DFT results

| compound | space group | case | method | remark | result |
|---|---|---|---|---|---|
| gallium zinc oxide (amorphous, 2 Ga per 1 Zn) | - | Ga atom (bonded to 4 O; to 5 O without the defect; 2.18 Å from the defect) at an O vacancy (charge +2; the missing O was bonded to 2 Ga and 1 Zn; nearest metals Zn at 1.7 Å, Ga at 2.2 Å, Ga at 2.6 Å, Ga at 3.1 Å and Zn at 3.1 Å) | r²SCAN | such values missed their lab check; a learned potential made the glass; includes a lasting rearrangement of the glass | quadrupole coupling C_Q of ⁷¹Ga 14.0 MHz; field-gradient asymmetry η 0.50 |
| m-ZrO2 | - | cadmium-for-zirconium substitution, overall spin moment 0 μB when the defect charge is 0, 1 μB when it is -1 | HSE06 | a lower electronic state was found; one charge is never the lowest (negative U); one vibration describes it poorly; the host also self-traps holes; from an extrapolated curve; such barriers missed their lab check, and real ones can be far lower | Marcus capture barrier (hole capture at charge -1) 0.19 eV |
| vacant O site with F introduced at the defect near the boundary between Si4O5N2 and (001)-oriented Si | - | d_int = 4.7 Å (in a-Si4O5N2, from interface #1) | TASK | one site in one model; one charge is only metastable; its depth differs with its charge; the same calculation in HSE06 missed its lab check | transition level above valence band of Si (0/-1) 1.56 eV |
| interstitial hydrogen near the SiO2-on-Si0.75Ge0.25(001) interface, Si0.75Ge0.25 strained to Si | - | z = 0.9 Å into a-SiO2 (z = 0 at interface 2), nearest bonded atoms 1 O at q = +1 and 1 Si at q = -1 | HSE06 | one site in one model | net spin moment (charge state +1) 0.00 μB; length of the H atom's shortest bond, to O (charge state +1) 0.972 Å; intrinsic atomic orbital (IAO) charge of the H atom (charge state +1) 0.44 e |
| Ir(111) with no preadsorbed species | - | band of the antisymmetric N-C stretch of CH3 bonded to N (mixed with the rock of CH3 bonded to N; the higher in wavenumber of 2 such; one mode per cell) at the reacting site before the step NMe2* + H* → HNMe2 (earlier: HNMe2 dissociates at a bond to H), slab model with a cell area of 1.0 nm² | PBEsol | such values missed their lab check in r2SCAN+rVV10 | harmonic wavenumber 1125 cm-1 |
| non-crystalline In2O3 | - | O atom (bonded to 4 In; 3.09 Å from the defect) at an O vacancy with one H 2.1 Å away (charge -1; as H on metal; the missing O was bonded to 3 In; the metals nearest to the vacant site are In at 1.6 Å, In at 1.8 Å, In at 2.1 Å, In at 3.6 Å and In at 3.8 Å) | HSE06 on r²SCAN geometries | such values missed their lab check; a learned potential made the glass; it may ionize in a larger cell; metals trap two of the electrons, and in HSE06 such forms are almost never as stable as charge +1 | quadrupole coupling C_Q of ¹⁷O -2.06 MHz |
| 4H-SiC | - | sulfur-for-carbon substitution next to interstitial oxygen, 4H polytype, charge +1, spin 1/2, on the quasi-cubic site of C, about C1 symmetry, nucleus: S with 4 Si at 2.17 to 2.30 Å, part of the defect, 5.59 Å from the atom with the most spin | HSE06 | this charge is never the stable one | quadrupole coupling eQVzz/h of ³³S 6.94 MHz; field-gradient asymmetry η 0.08; net spin on the atom (in its Voronoi cell) 0.001 electrons; net p spin on the atom (in its PAW sphere) 0.001 electrons |
| single Sr impurity in porous organosilicate glass (SiCOH) with methyl groups numbering two-thirds of the Si atoms | - | ensemble mean over amorphous models, lowest-energy site in each | DD-PBE0 on r²SCAN geometries | not checked against measurements; the glass is a bond-switching model | transition level above valence band (+2/0) 6.70 eV |
| hydroxylated α-cristobalite SiO2(101) (single silanols, 4.9 OH/nm²) | - | C atom (in C7H9MgO3; bonded to H and 2 C; C-C 1.37 to 1.50 Å) of the adsorbed product of the step O-Mg(EtCp)* + O3 → O-Mg(EtCpO3)* (earlier: Mg(EtCp)2 binds at O-H and loses EtCp as EtCpH), areal coverage of 0.61 per square nanometer | r²SCAN+rVV10 | the product may have lower forms | bond length C-H 1.08 Å; height above the adsorbate-free surface's top heavy atom 2.1 Å |
| TiN(100) surface, no adsorbates or surface termination groups | - | reaction H2S → SH* + H* (dissociative adsorption), 1.16 nm² simulation cell | r²SCAN+rVV10 | its electronic state is in doubt | H-S distance at the transition state (a bond that the reaction breaks) 1.54 Å; lower bound on the transition state's imaginary frequency 725 cm-1 |
| HfO2/Si(001) | - | O atom (bonded to 3 Hf at 1.96 to 2.20 Å; 4.5 Å from the defect's centre; 2.2 Å into the amorphous HfO2 from the interface) at an O vacancy (charge 0; 2.7 Å into the amorphous HfO2 from the interface) in a stack | PBEsol ΔSCF on HSE06 geometries | atoms' shifts narrowly missed their lab check; one small model of the interface | core-level O 1s binding-energy shift (relative to the mean line inside the amorphous HfO2 without the defect) -0.23 eV; initial-state part of the O 1s shift (relative to the mean line inside the amorphous HfO2 without the defect) -0.20 eV; final-state (screening) part of the O 1s shift (relative to the mean line inside the amorphous HfO2 without the defect) -0.03 eV |
| t-ZrO2 (space group P42/nmc) with uncompensated vacancies on 1.56% of the O sublattice | - | constrained to polar-phase (111) (ε_biaxial = +2%), own most stable orientation, Zr32O63 per cell | PBEsol | the same calculation in r2SCAN+rVV10 missed its lab check | energy relative to the polar Pca21 film 18.5 meV per formula unit |
| amorphous In-Ga-Zn oxide (In:Ga:Zn = 2:1:2) | - | Zn atom (bonded to 5 O at 1.96 to 2.17 Å), defect-free, quenched sample 7 | LAK on r²SCAN geometries | such values missed their lab check; a learned potential made the glass | quadrupole coupling C_Q of ⁶⁷Zn -8.5 MHz |
| a-In-Ga-Sn-O (In:Ga:Sn = 1:1:1) containing an H_i defect | - | averaged across sites | r²SCAN | a learned potential made the glass; not checked against measurements; the RPA puts such levels lower in energy; some of its traps are shallow in r2SCAN, and may ionise in a larger cell | transition level below conduction band (+1/-1) -0.81 eV; transition level below conduction band (+1/-1, after any downhill hop at each charge) -0.82 eV |
| OSG (SiCOH) with one methyl group per three Si atoms (modeled as Si30C10O55H30) | - | reaction Si-O + CH3OH → Si-OCH3 + H-O of one molecule with one Si-O bond, one bond chosen as representative, 1.64 Å long, coordination 3 O + 1 C at the attacked Si and 2 Si at the leaving O, angle at that O 132° | r²SCAN on r²SCAN+rVV10 geometries | the same calculation in r2SCAN+rVV10 missed its lab check on reaction energies; the glass is a bond-switching model | reaction energy (from the free gas and the empty glass, negative if favourable) 0.51 eV |
| fivefold site of GaF3(01-12) | - | reaction Ga* + en(g) → Ga(en)* (en = ethylenediamine) at a top Ga atom (originally bonded to 5 F), in-plane supercell area: 2.01 nm2 | r²SCAN+rVV10 | not checked against measurements | reaction energy of the ligand's uptake -3.52 eV |
| glassy Y2Si2O7 | - | reaction Si-O + HF → Si-F + H-O of one molecule with one Si-O bond, at one 1.57 Å bond picked for a low transition state, with the attacked Si bonded to 4 O, and the leaving O to 1 Si and 2 Y at angles of 125° and 140° to the bond, at the transition state | r²SCAN+rVV10 | a learned potential made the glass; other bonds change too; the highest of 2 saddles; the attacked bond doesn't fully break | Bader charge of the attacked Si 3.24 e; Bader charge of the leaving O -1.55 e; Bader charge of the molecule's F -0.82 e; Bader charge of the transferred H 0.75 e |
| gallium dangling bond back-bonded to three nitrogen atoms near the interface of SiO2 on polar GaN faces | - | 0.7 Å into the GaN from interface 1, the Ga face, (0001), of GaN against SiO2, total charge 0, reaction: among the atoms of Ga• + H2S, a step that breaks Ga-O, Ga-O and S-H and forms Ga-H and Ga-S | HSE06 | one path at one site in one model; a more direct path may be much lower; the top is that of the reactants' approach, before the bond breaks; more than one step, with one saddle converged; not checked against measurements | forward barrier 0.53 eV; reverse barrier 1.67 eV |
| indium zinc oxide (amorphous, 2 In per 1 Zn) | - | In atom (bonded to 6 O at 2.12 to 2.42 Å), quenched structure 8, no defects | LAK on r²SCAN geometries | such values missed their lab check, which had only other elements; a learned potential made the glass | quadrupole coupling C_Q of ¹¹⁵In 109 MHz |
| beta-Si3N4 | - | rhenium-for-silicon substitution, charge 0, spin 1/2, about Cs symmetry, nucleus: Si with 4 N at 1.71 to 1.75 Å, 2.98 Å from the atom with the most spin, mean of 2 alike | HSE06 | - | net spin on the atom (in its Voronoi cell) 0.003 electrons; net p spin on the atom (in its PAW sphere) 0.001 electrons; net d spin on the atom (in its PAW sphere) 0.002 electrons |
| product complex of the gas-phase silylation W((CH3)3CN)2(N(CH3)2)2 + SiH4 → W((CH3)3CN)2(N(CH3)2)(SiH3) + HN(CH3)2 | - | spin-zero state | ωB97X-D3(BJ) | - | W-N distance (bond that the reaction breaks) 2.38 Å; W-N Mayer bond order (bond that the reaction breaks) 0.34; H-Si distance (bond that the reaction breaks) 2.79 Å; H-Si Mayer bond order (bond that the reaction breaks) 0.00; W-Si distance (bond that the reaction forms) 2.56 Å; W-Si Mayer bond order (bond that the reaction forms) 0.97 |
| TaP | I4_1md, tetragonal | unsupported (001) film with a thickness of 0.57 nm, made, 4-atomic-layer slab, asymmetric termination, ordered H adsorption on the Ta-terminated top side at a coverage of 9 × 10¹⁴ atoms/cm² | r²SCAN | the relaxation wasn't fully converged; magnetic here, unlike the bulk, perhaps spuriously | relaxed interlayer spacing (layers 1 and 2 from the top) 0.927 Å; relaxed interlayer spacing (layers 2 and 3 from the top) 1.900 Å; relaxed interlayer spacing (layers 3 and 4 from the top) 0.980 Å |
| ZrHfO4 | P2_1, monoclinic | cerium-for-hafnium substitution, chemically ordered alloy | DD-RSH-CAM | not checked against measurements | zero phonon line (hole capture at charge -1) 4.21 eV; relaxation energy (hole capture at charge -1) 1.13 eV; mean phonon energy (hole capture at charge -1) 76 meV; lower bound on the Huang Rhys factor (hole capture at charge -1) 14.8; classical barrier to nonradiative capture (hole capture at charge -1) 2.12 eV; emission peak if radiative (hole capture at charge -1) 3.09 eV |
| InGaZnO4 (amorphous, low density, 4.75 g/cm³) | - | mean spectrum of 64 random O atoms, defect-free, 1 eV broadening, energy axis calibrated against the measured ZnO peak | r²SCAN with a full core hole | not checked against measurements; a learned potential made the glass | peak cross-section of the O K-edge absorption (the only peak) 0.91 Mb |
| monoclinic-phase HfO2(010) between two W(110) electrodes | - | W atom (bonded to 10 W at 2.65 to 3.15 Å and 1 Hf at 3.15 Å; 3.8 Å from the defect's centre; in the electrode's outer plane) at N on O's site (1.5 Å outside the electrode's outer plane) in a stack | PBEsol ΔSCF on r²SCAN geometries | atoms' shifts narrowly missed their lab check; one small model of the interface; atoms move off their sites | core-level W 4f binding-energy shift (relative to the same atom without the defect) -0.46 eV; initial-state part of the W 4f shift (relative to the same atom without the defect) -0.46 eV; final-state (screening) part of the W 4f shift (relative to the same atom without the defect) 0.00 eV |
| α-GeSe | Pnma | interstitial Ag | r²SCAN+rVV10 | - | Bader charge of the Ag atom (defect charge +1) 0.22 e; Bader charge of the Ag atom (defect charge -1) 0.09 e |
| orthorhombic antipolar ZrO2 (space group No. 61, Pbca) containing scandium on 12.5% of its cation sites and charge-balancing oxygen vacancies on 3.12% of its O sites | - | in-plane cell vectors of the polar phase's (111) plane scaled by 0% biaxial strain, own orientation of lowest energy, one special quasi-random Zr28Sc4O62 cell | PBEsol | not checked against measurements; the polar phase is strongly distorted | energy relative to the polar Pca21 film -1.8 meV per formula unit |
| Al7BN8 | Cm, monoclinic | interstitial palladium, chemically ordered alloy | HSE06 | a lower state may be missing; less sure for a partly filled d or f shell; a charge may not be stable; the host's gap may be too narrow; this method missed its lab check | transition level above valence band (+4/+2) 0.12 eV; transition level below conduction band (+4/+2) 4.92 eV |
| substitutional platinum on an tantalum site in a-Ni50Ta50 | - | arithmetic mean over sites | r²SCAN | this method missed its lab check; a learned potential made the glass; only 2 sites gave a value; sites were chosen for an easy hop of the host's atom | activation energy of the vacancy hop relative to Ta's own (barrier difference less binding) 0.72 eV |
| a-In-Ga-Zn-O (In:Ga:Zn = 1:1:2) containing an O_i defect | - | site hosting a peroxide anion at net defect charge 0, cation–O distances 1.93 Å (Ga) and 2.04 Å (Zn) for one atom, 1.89 Å (Ga) and 1.97 Å (Zn) for the other | HSE06 | a learned potential made the glass; not checked against measurements, and a related check on crystals missed; a single hole may be bound too weakly; one site in one model | transition level below conduction band (-1/-2) 1.58 eV; transition level above valence band (-1/-2) 0.85 eV |
| amorphous mixed oxide of indium, gallium and zinc in the atomic proportions 10:1:1 | - | In atom (neighbours O at 2.11, 2.14, 2.15, 2.25 and 2.31 Å; H at 1.87 Å; nearest metal In at 2.95 Å; 1.87 Å from the defect) at interstitial H (charge -1; as H on metal; nearest metals In at 1.9 Å, In at 2.2 Å, Ga at 2.9 Å, Zn at 2.9 Å and In at 3.1 Å) | r²SCAN | not checked against measurements; a learned potential made the glass; usually not the lowest form at this charge; without the cell's charged background, about 0.2 eV higher per unit of positive charge; with the core hole its sign may differ | initial-state In 1s binding-energy shift (relative to its element's mean in the defect-free film) 0.15 eV; initial-state In 1s binding-energy shift (relative to the same atom without the defect) 0.27 eV |
| ZrSiO4 | I4_1/amd, tetragonal | fluorine-for-oxygen substitution next to a zirconium vacancy, charge 0, spin 1/2, about C1 symmetry, nucleus: Zr with 8 O at 2.13 to 2.28 Å, 4.16 Å from the atom with the most spin | PBEsol on HSE06 geometries | this charge is never the stable one; the isotropic part is numerically unsure by about 3 MHz; the isotropic part lacks core polarization | isotropic ⁹¹Zr hyperfine coupling a 1.01 MHz |